Calculated properties

[harmonic transition-state theory on optB88-vdW//rev-vdW-DF2] reaction Rh(MeCp)(chd)* → Rh(chd)* + (MeCp)* on Rh(211) precovered with 7.9 NH per nm², 1.78 nm² cell, chd: 1,3-cyclohexadiene (remark: the same calculation in rev-vdW-DF2 missed its lab check on clean surfaces' barriers; getting through the layer probably has a higher barrier; may be too fast, as any rise to the separated fragments isn't counted): log10(kf/s⁻¹) at 200 °C = 2.3, log10(kf/s⁻¹) at 300 °C = 3.8, log10(kf/s⁻¹) at 400 °C = 4.9, common logarithm of the reaction probability per surface collision from the gas phase at 300 °C, layer blocking not included = -3.5
[harmonic transition-state theory on r2SCAN+rVV10//rev-vdW-DF2] the reaction Ir(EtCp)(chd)* → Ir(EtCp)* + chd* on Ir(111) precovered with 5.6 CO per nm², 1.61 nm² cell, chd: 1,3-cyclohexadiene (remark: the same calculation in rev-vdW-DF2 missed its lab check on clean surfaces' barriers; the barrier may be too high, as the path starts above the reactants' lowest state; DFT didn't follow the whole path; may be too fast, as any rise to the separated fragments isn't counted): log10(kf/s⁻¹) at 200 °C = -2.0, log10(kf/s⁻¹) at 300 °C = 0.6, log10(kf/s⁻¹) at 400 °C = 2.4
[harmonic transition-state theory on optB88-vdW//rev-vdW-DF2] ALD surface step N2H4* + I* → NH2NH* + HI* on Mo(110) with 5.3 nm⁻² of preadsorbed I, slab area 1.12 × 10⁻¹⁴ cm² per cell (remark: the same calculation in rev-vdW-DF2 missed its lab check on clean surfaces' barriers; the layer rearranges into a higher form than its reference, and a lower one may exist; the barrier may be too high, as the path starts above the reactants' lowest state): log10 of the forward rate constant in s⁻¹ at 200 °C, per site at unit coverages = -2.7, log10 of the forward rate constant in s⁻¹ at 300 °C, per site at unit coverages = 0.1, log10 of the forward rate constant in s⁻¹ at 400 °C, per site at unit coverages = 2.1